DFT results

crystal, case, method, remark, result
substitutional Ga on an Si site near the amorphous SiO2/amorphous InGaZnO4 interface, "at a depth of 0.3 Å in amorphous SiO2 from interface 2, 4-fold coordinated by O", HISS, one site in one model; shallow levels aren't counted, "q(EF = E_VBM), a-InGaZnO4 1 e; charge state of lowest formation energy at the conduction band minimum of amorphous InGaZnO4 -1 e"
oxygen vacancy with incorporated nitrogen near the interface between amorphous Al2O3 and the amorphous InGaZnO4 beneath it, at a depth of 0.4 Å in amorphous Al2O3 from interface 2, HISS, one site in one model; shallow levels aren't counted; includes a wider rearrangement of the stack; a more oxidized form may be more stable, "q(EF = E_VBM), a-InGaZnO4 5 e"